First-principles data

YMnSi<sub>2</sub> [Cmcm] by r2SCAN meta-GGA => C44 91.1 GPa, C55 101 GPa, C66 90.4 GPa
Ca<sub>5</sub>Ge<sub>4</sub> [C2/m] by r2SCAN meta-GGA => C46 1.3 GPa
Pd8Al2Si [C2/m] by r2SCAN meta-GGA => C46 15.7 GPa
BaNiSn [C2/m] by r2SCAN meta-GGA => C11 44.6 GPa, C12 20.8 GPa, C13 11.5 GPa, C22 108 GPa, C23 22.2 GPa, C33 51.7 GPa
BaCa<sub>4</sub>Se<sub>5</sub> [C2/m] by r2SCAN+rVV10 => C11 85.1 GPa, C12 36.1 GPa, C13 29.3 GPa, C22 89.9 GPa, C23 22.9 GPa, C33 95.7 GPa
Y<sub>5</sub>PtTe<sub>4</sub> [I4/mmm] by r2SCAN+rVV10 => C11 110 GPa, C12 66.9 GPa, C13 38.7 GPa, C33 117 GPa, C44 27.0 GPa, C66 79.8 GPa
Ba<sub>6</sub>Pd<sub>2</sub>Zn [P-31m] by r2SCAN meta-GGA => C11 27.4 GPa, C12 11.8 GPa, C13 10.3 GPa, C33 25.9 GPa, C44 7.7 GPa, C15 -1.0 GPa
Y2NiB4O10 [P21/c] by r2SCAN+U => C11 371 GPa, C12 120 GPa, C13 121 GPa, C22 343 GPa, C23 132 GPa, C33 420 GPa
C10H10N4 [P-1] by r2SCAN+rVV10 => C44 15.3 GPa, C55 7.5 GPa, C66 8.7 GPa, C14 1.0 GPa, C15 -0.2 GPa, C16 0.0 GPa
Mg<sub>4</sub>Pt<sub>2</sub>Ga<sub>3</sub> [C2/m] by r2SCAN meta-GGA => C44 62.0 GPa, C55 26.9 GPa, C66 44.1 GPa, C15 -9.4 GPa, C25 -1.7 GPa, C35 -11.9 GPa
ZnCo3O7 [R-3] by r2SCAN+U => C11 323 GPa, C12 98.3 GPa, C13 63.1 GPa, C33 122 GPa, C44 14.5 GPa, C14 -1.7 GPa
SrPdAl9 [P63/mmc] by r2SCAN meta-GGA => C11 108 GPa, C12 58.0 GPa, C13 50.9 GPa, C33 178 GPa, C44 42.4 GPa